{"formula": "Hf3ScC2O2", "sg": "P3m1", "xc": "WC", "remark": "doubtful: it includes the strain energy of another functional's geometry", "ΔE_f [eV/atom]": -1.83}
{"formula": "PtV5", "sg": "C2/m", "xc": "HSE06", "ΔE_f [eV/atom]": -0.37}
{"formula": "Li7Al", "sg": "P-1", "xc": "HSE06", "ΔE_f [eV/atom]": -0.06}
{"formula": "Pt2TiSe4Te2", "sg": "Cm", "xc": "BEEF-vdW", "ΔE_f [eV/atom]": -0.53}